{"formula": "amorphous InGaZnO_x (In/Ga/Zn molar ratio 4/1/1)", "case": "O atom (bonded to 2 In and 1 Zn; 3.69 Å from the defect) at interstitial H (charge -1; as a hydroxyl; nearest metals In at 2.5 Å, In at 2.7 Å, In at 2.8 Å, In at 3.2 Å and In at 3.3 Å)", "xc": "DFT (r2SCAN)", "remark": "not checked against measurements; a learned potential made the glass; metals trap two of the electrons, and in HSE06 such forms are almost never as stable as charge +1; includes a lasting rearrangement of the glass; without the cell's charged background, about 0.2 eV higher per unit of positive charge; with the core hole its sign may differ", "initial-state contribution to the O 1s binding energy shift from the average over O atoms in the defect-free film [eV]": -0.53, "O 1s binding energy shift without final-state effects, relative to the same atom in the absence of the defect [eV]": 0.07}
{"formula": "non-crystalline In-Ga oxide of metal composition In:Ga = 2:1", "case": "O atom (bonded to 3 In; 2.39 Å from the defect) at interstitial H (charge -1; as H on metal; nearest metals In at 1.8 Å, In at 1.8 Å, Ga at 3.0 Å, Ga at 3.1 Å and In at 3.3 Å)", "xc": "DFT (r2SCAN)", "remark": "not checked against measurements; a learned potential made the glass; usually not the lowest form at this charge; without the cell's charged background, about 0.2 eV higher per unit of positive charge; with the core hole its sign may differ", "initial-state contribution to the O 1s binding energy shift from the average over O atoms in the defect-free film [eV]": -0.35, "O 1s binding energy shift without final-state effects, relative to the same atom in the absence of the defect [eV]": -0.32}
{"formula": "amorphous Ga-Zn oxide (Ga:Zn = 5:1)", "case": "O atom (bonded to 3 Ga; 3.00 Å from the defect) at interstitial H (charge +1; as a hydroxyl; nearest metals Ga at 2.4 Å, Ga at 2.4 Å, Ga at 2.8 Å, Ga at 3.0 Å and Ga at 3.1 Å)", "xc": "DFT (r2SCAN)", "remark": "not checked against measurements; a learned potential made the glass; without the cell's charged background, about 0.2 eV higher per unit of positive charge; with the core hole its sign may differ", "initial-state contribution to the O 1s binding energy shift from the average over O atoms in the defect-free film [eV]": -0.10, "O 1s binding energy shift without final-state effects, relative to the same atom in the absence of the defect [eV]": 0.22}
{"formula": "amorphous InGaZnO_x (In/Ga/Zn molar ratio 3/2/1)", "case": "O atom (bonded to 2 In and 1 Ga; 3.05 Å from the defect) at an O vacancy holding one H (charge +1; as H on metal; the missing O was bonded to 2 In and 1 Ga; nearest metals In at 1.9 Å, In at 2.1 Å, Ga at 2.7 Å, Ga at 3.1 Å and Ga at 3.4 Å)", "xc": "DFT (r2SCAN)", "remark": "not checked against measurements; a learned potential made the glass; without the cell's charged background, about 0.2 eV higher per unit of positive charge; with the core hole its sign may differ", "initial-state contribution to the O 1s binding energy shift from the average over O atoms in the defect-free film [eV]": 0.02, "O 1s binding energy shift without final-state effects, relative to the same atom in the absence of the defect [eV]": 0.06}